Simulation summary

With r2SCAN, we obtain for triclinic intermetallic Mg14Rh6IrCu21 in P-1, triclinic a bulk modulus of 119 GPa.
With r2SCAN, we obtain for HoRhBi in P-62m a bulk modulus of 109 GPa.
With r2SCAN+rVV10, we obtain for tetragonal sodium protactinium oxide (NaPaO3) in P4/nmm, tetragonal a bulk modulus of 124 GPa.
Calculations on tetragonal cesium rubidium lithium telluride (Cs3RbLi3Te3) in P4/nmm, tetragonal with r2SCAN+rVV10 yield a bulk modulus of 10 GPa.
With r2SCAN, we obtain for NiPd in R-3m a bulk modulus of 194 GPa.
With r2SCAN, we obtain for monoclinic intermetallic Zr4CuAl7 in P2/m, monoclinic a bulk modulus of 124 GPa.
With r2SCAN, we obtain for Cr3Si-type Nb3Pt a bulk modulus of 216 GPa.
Calculations on orthorhombic Ti8Ir4PtAu3Zn2 in Amm2, orthorhombic with r2SCAN yield a bulk modulus of 170 GPa.
With r2SCAN, we obtain for orthorhombic thallium tungsten oxide (Tl2WO6) in Aea2, orthorhombic a bulk modulus of 81 GPa.
With r2SCAN, we obtain for Cr2NbO6 in P42/mnm a bulk modulus of 238 GPa.
Calculations on orthorhombic chromium silicide (Cr5Si) in Cmmm, orthorhombic with PBEsol yield a bulk modulus of 269 GPa.
With r2SCAN+rVV10, we obtain for rhombohedral indium niobium selenide (In31NbSe32) in R3m, rhombohedral a bulk modulus of 31 GPa.
With r2SCAN+rVV10, we obtain for cubic scandium bismuth arsenide (Sc4BiAs3) in Pm-3m, cubic a bulk modulus of 85 GPa.
Calculations on CrNb14O15 in Pmmm with r2SCAN yield a bulk modulus of 254 GPa.
With r2SCAN+rVV10, we obtain for tetragonal Th9O10Te8 in I4/mmm, tetragonal a bulk modulus of 72 GPa.
Calculations on LaBiMg6O9 in P21/m with r2SCAN yield a bulk modulus of 99 GPa.
Calculations on tetragonal Ra2InSb2F in P42/mcm, tetragonal with r2SCAN yield a bulk modulus of 34 GPa.
With r2SCAN+rVV10, we obtain for cubic Hf3SiO8 in P-43m, cubic a bulk modulus of 258 GPa.
Calculations on pyrochlore Tl2Rh2O7 with r2SCAN yield a bulk modulus of 189 GPa.
With r2SCAN, we obtain for cubic intermetallic Os2VGa in Fm-3m, cubic a bulk modulus of 295 GPa.
Calculations on tetragonal intermetallic W2MoZn in P4/nmm, tetragonal with r2SCAN yield a bulk modulus of 209 GPa.
Calculations on orthorhombic K2AlBrCl4 in Pbcm, orthorhombic with r2SCAN+rVV10 yield a bulk modulus of 11 GPa.
With r2SCAN+rVV10, we obtain for cubic yttrium aluminum bromide (Y3AlBr3) in Pm-3m, cubic a bulk modulus of 52 GPa.
With r2SCAN, we obtain for orthorhombic intermetallic FeCo2 in Fmmm, orthorhombic a bulk modulus of 200 GPa.